First-principles data

DFT (r2SCAN) run on cubic BF2 (Fm-3m, No. 225) (remark: doubtful: it includes the strain energy of another functional's geometry) finished: relative energy vs. the P21/c polymorph = 2437 meV per atom
MACE-MPA-0 (machine-learned potential) run on 1T-SnSe2 (P-3m1) (remark: doubtful: it includes the strain energy of another functional's geometry) finished: relative energy vs. the P21/c polymorph = -51.52 meV per atom